Simulation summary

compound  symmetry  functional  remark  theoretical DD-RSH-CAM direct–fundamental gap difference Eg,dir − Eg [eV]
LiBa4SbTe3  P3m1  DD-RSH-CAM with spin-orbit coupling  -  0.49
NaMgAl13Te20  P1  DD-RSH-CAM with spin-orbit coupling  -  0.06
LiHgBO3  P-6  DD-RSH-CAM with spin-orbit coupling  -  0.29
MgAlSbTe  Pca21  DD-RSH-CAM with spin-orbit coupling  -  0.18
B5C6N5  Cc  DD-RSH-CAM  -  0.00
GeNF  P-3m1  DD-RSH-CAM with spin-orbit coupling  -  0.40
Dy3Al5O12 garnet  -  DD-RSH-CAM  4f levels left out  0.00
ZrTaIr2SnSb  P-4m2  DD-RSH-CAM with spin-orbit coupling  -  0.46
CdBe4Te5  P-4m2  DD-RSH-CAM with spin-orbit coupling  -  0.00
Li3Al3Sb2Te2Br2  P-4m2  DD-RSH-CAM with spin-orbit coupling  -  0.00
Al2W3N6  P63/mcm  DD-RSH-CAM with spin-orbit coupling  -  0.75
tetragonal lanthanum vanadate  I41/amd  DD-RSH-CAM with spin-orbit coupling  -  0.03
Zn2TiGeN4  I-4  DD-RSH-CAM with spin-orbit coupling  -  0.47
BeSiAs2  Pna21  DD-RSH-CAM with spin-orbit coupling  -  0.22
CuHgBeAlTe4  I-4  DD-RSH-CAM with spin-orbit coupling  -  0.00